First-principles data

crystal & space group & case & theory & substitution energy [eV] \\
\hline
KBrF4 (potassium tetrafluorobromate) & I4/mcm & sodium-on-potassium substitution, 1 of 4 replaced & r2SCAN+D4 & 0.5 \\